r2SCAN+rVV10 gives Td-niobium iridium tetratelluride (#31) a formation energy of -0.47 eV per atom.
r2SCAN+rVV10 predicts that LaNiBi (#194) has a formation energy of -0.70 eV per atom.
r2SCAN+rVV10 gives Pd5TlAs (P4/mmm) a formation energy of -0.39 eV per atom.
r2SCAN+rVV10 predicts that RbPrSe$_{2}$ (#166) has a formation energy of -2.02 eV per atom.
DFT (r2SCAN) gives BaIr2B2 (I4/mmm) a formation energy of -0.60 eV per atom.
DFT (r2SCAN) predicts that NiPtAl$_{2}$ (#4) has a formation energy of -0.87 eV per atom.
Measurements on BeSO4 (I-4) find a formation enthalpy of -1200.8 kJ/mol (tetragonal, 298 K). r2SCAN+rVV10 gives α-anhydrous beryllium sulfate a formation energy of -2.02 eV per atom.
r2SCAN+rVV10 gives Ca2AlF7 (C2/m) a formation energy of -4.10 eV per atom.
In experiments on NbOCl3 (P42/mnm), the formation enthalpy is -879.5 kJ/mol, or -1.823 eV/atom (298 K). r2SCAN+rVV10 predicts that NbOCl3 (C2/c) has a formation energy of -1.93 eV per atom.
r2SCAN+rVV10 gives Sr3GaAlAs4 (C2) a formation energy of -1.11 eV per atom.
r2SCAN+rVV10 predicts that Ba$_{3}$Al$_{2}$Si$_{2}$H$_{4}$ (#166) has a formation energy of -0.56 eV per atom.
When SrTiO3 (Pm-3m) is measured, the formation enthalpy is -1680.7 kJ/mol (298 K). r2SCAN+rVV10 predicts that antiferrodistortive strontium titanium oxide has a formation energy of -3.53 eV per atom.
DFT (r2SCAN) gives Sc$_{4}$Pd$_{3}$ (#139) a formation energy of -0.77 eV per atom.
DFT (r2SCAN) gives SrAl$_{2}$GeO$_{6}$ (#4) a formation energy of -2.85 eV per atom.
r2SCAN+rVV10 gives Pt2PbBi2Sb (Pm) a formation energy of -0.31 eV per atom.
DFT (PBEsol) gives Ni2TmGe2 (I4/mmm) a formation energy of -0.73 eV per atom.
DFT (r2SCAN) predicts that NaErSe$_{2}$ (#166) has a formation energy of -1.99 eV per atom.
r2SCAN+rVV10 predicts that In$_{2}$O(PO$_{4}$) (#2) has a formation energy of -2.15 eV per atom.
DFT (r2SCAN) gives Ca$_{2}$PBr (#166) a formation energy of -1.81 eV per atom.
DFT (r2SCAN) predicts that Er$_{2}$Ru$_{2}$Tl (#65) has a formation energy of -0.34 eV per atom.
r2SCAN+rVV10 predicts that Tl2AgI3 (R-3) has a formation energy of -0.59 eV per atom.
DFT (r2SCAN) gives LaTi6Rh4 (P4/nmm) a formation energy of -0.65 eV per atom.
DFT (r2SCAN) predicts that Ca$_{2}$Ir$_{3}$Si (#166) has a formation energy of -0.69 eV per atom.
r2SCAN+rVV10 predicts that ThRuTe (#129) has a formation energy of -0.59 eV per atom.
Experimentally, Li2SeO4 (R-3) has a formation enthalpy of -1127.7 kJ/mol (single crystal, 298.15 K, solution calorimetry). DFT (r2SCAN) predicts that Li2SeO4 (I-42d) has a formation energy of -1.55 eV per atom.
DFT (r2SCAN) gives KCuNb$_{2}$S$_{4}$ (#156) a formation energy of -1.18 eV per atom.
DFT (r2SCAN) gives Ti2N2Se (P-3m1) a formation energy of -1.50 eV per atom.
Experiment gives EuF3 (orthorhombic, Pnma) a formation enthalpy of -1619.2 kJ/mol (298 K). DFT (r2SCAN) predicts that europic fluoride (#176) has a formation energy of -3.97 eV per atom.
DFT (r2SCAN) predicts that ThIr$_{2}$Si$_{2}$ (#129) has a formation energy of -1.16 eV per atom.
r2SCAN+rVV10 gives CaCuSb (P63/mmc) a formation energy of -0.79 eV per atom.
DFT (r2SCAN) gives strontium hydride bromide (#129) a formation energy of -1.61 eV per atom.
r2SCAN+rVV10 gives Li2Nb2Rh3 (I4/mmm) a formation energy of -0.29 eV per atom.